Calculated properties

Q: What does PBEsol ΔSCF on r²SCAN+rVV10 geometries give for a Mg atom (in C16H36MgN4; bonded to 2 N, and to 2 O of the surface) of reacted bis(N,N'-diisopropylacetamidinato)magnesium (turned into C16H36MgN4 (with H2 from the slab, on O)) on (101)-oriented α-cristobalite SiO2 with a single-silanol surface concentration of 4.9 × 10¹⁴ cm⁻² (coverage 0.61 per nm²) (remark: its lab check passed, but had no case like this; its calibration, in a metal, may not carry over; other products may be lower)?
A: The Mg 2p3/2 BE (vs. E_vac of the adsorbate-free surface, one-point calibration to experiment) is 55.56 eV.

Q: What does PBEsol ΔSCF on r²SCAN+rVV10 geometries give for a surface Mg atom (bonded to 5 O, and to N of the adsorbate; 0.3 Å above the adsorbate-free surface's top heavy atom) beside the adsorbed product of the step SiMe3(NMe2) → SiMe3* + NMe2* on bare MgO(100) (coverage 0.71 per nm²) (remark: its lab check passed, but had no case like this; its calibration, in a metal, may not carry over; the product may have lower forms)?
A: The Mg 2p3/2 BE (vs. E_vac of the adsorbate-free surface, one-point calibration to experiment) is 53.06 eV.